r2SCAN+rVV10 gives (001)-oriented polar orthorhombic ZrO2 (space group Pca2_1) between short-circuited (110)-oriented molybdenum electrodes (8 cation planes thick, bcc Mo strained to fit the film, abrupt single-domain model, polarization counted from cubic fluorite, with 1/2 N added for each outermost cation at its top interface, polarized toward the top interface, planes counted from the interface that the polarization points away from) (remark: not checked against measurements) a layer-averaged cation Bader charge (cation layer 1) of 2.44 e, a layer-averaged cation Bader charge (cation layer 2) of 2.68 e, a layer-averaged cation Bader charge (cation layer 3) of 2.68 e, a layer-averaged cation Bader charge (cation layer 4) of 2.68 e, a layer-averaged cation Bader charge (cation layer 5) of 2.68 e and a layer-averaged cation Bader charge (cation layer 6) of 2.68 e. r2SCAN+rVV10 gives (111)-oriented polar orthorhombic Hf0.5Zr0.5O2 (space group Pca2_1) between short-circuited (0001)-oriented ruthenium electrodes (6 cation planes thick, ordered alloy, hcp Ru strained to fit the film, abrupt single-domain model, polarization counted from cubic fluorite, with Mg in place of all the outermost cations and 1 O removed for each outermost cation at its top interface, polarized away from the top interface, planes counted from the interface that the polarization points away from) (remark: not checked against measurements) a layer-averaged cation Bader charge (cation layer 1) of 1.71 e, a layer-averaged cation Bader charge (cation layer 2) of 2.66 e, a layer-averaged cation Bader charge (cation layer 3) of 2.68 e, a layer-averaged cation Bader charge (cation layer 4) of 2.68 e, a layer-averaged cation Bader charge (cation layer 5) of 2.68 e and a layer-averaged cation Bader charge (cation layer 6) of 2.54 e. r2SCAN+rVV10 predicts that a shorted parallel-plate capacitor made of (0001)-oriented WZ AlN and (101)-oriented, oxygen-terminated RuO2 electrodes (8 cation planes thick, rutile RuO2 strained to fit the film, single domain, polarized from bottom to top, with one N vacancy in the outermost layer at the top interface, one per 50 Å², neutral cell, planes counted from the interface that the polarization points away from) (remark: not checked against measurements; an electrode reconstructed) has a layer-averaged cation Bader charge (cation layer 1) of 2.42 e, a layer-averaged cation Bader charge (cation layer 2) of 2.40 e, a layer-averaged cation Bader charge (cation layer 3) of 2.40 e, a layer-averaged cation Bader charge (cation layer 4) of 2.40 e, a layer-averaged cation Bader charge (cation layer 5) of 2.40 e and a layer-averaged cation Bader charge (cation layer 6) of 2.40 e. r2SCAN+rVV10 gives a shorted capacitor of polar (Pca21) Hf0.5Zr0.5O2 (001) between O-ended RuO2(100) electrodes (8 cation planes thick, ordered alloy, rutile RuO2 strained to fit the film, abrupt single-domain model, polarization counted from cubic fluorite, with 1 O added for each outermost cation at its top interface, polarized away from the top interface, planes counted from the interface that the polarization points away from) (remark: not checked against measurements) a layer-averaged cation Bader charge (cation layer 1) of 2.65 e, a layer-averaged cation Bader charge (cation layer 2) of 2.67 e, a layer-averaged cation Bader charge (cation layer 3) of 2.67 e, a layer-averaged cation Bader charge (cation layer 4) of 2.67 e, a layer-averaged cation Bader charge (cation layer 5) of 2.67 e and a layer-averaged cation Bader charge (cation layer 6) of 2.67 e. r2SCAN+rVV10 predicts that a shorted capacitor of tetragonal (P4mm) PbZr0.5Ti0.5O3 (001) between Ru(0001) electrodes (11 cation planes thick, ending in (Zr,Ti)O2, ordered alloy, hcp Ru strained to fit the film, abrupt single-domain model, planes counted from the interface that the polarization points away from) (remark: not checked against measurements) has a layer-averaged cation Bader charge (cation layer 1) of 2.34 e, a layer-averaged cation Bader charge (cation layer 2) of 1.40 e, a layer-averaged cation Bader charge (cation layer 3) of 2.46 e, a layer-averaged cation Bader charge (cation layer 4) of 1.40 e, a layer-averaged cation Bader charge (cation layer 5) of 2.46 e and a layer-averaged cation Bader charge (cation layer 6) of 1.40 e. r2SCAN+rVV10 predicts that the Pt(111)/w-AlN(0001)/Pt(111) capacitor in short circuit (8 cation planes thick, fcc Pt strained to fit the film, abrupt single-domain model, with 1/3 N added for each outermost cation at its top interface, polarized toward the top interface, planes counted from the interface that the polarization points away from) (remark: not checked against measurements; an electrode reconstructed) has a layer-averaged cation Bader charge (cation layer 1) of 2.40 e, a layer-averaged cation Bader charge (cation layer 2) of 2.40 e, a layer-averaged cation Bader charge (cation layer 3) of 2.40 e, a layer-averaged cation Bader charge (cation layer 4) of 2.40 e, a layer-averaged cation Bader charge (cation layer 5) of 2.40 e and a layer-averaged cation Bader charge (cation layer 6) of 2.40 e.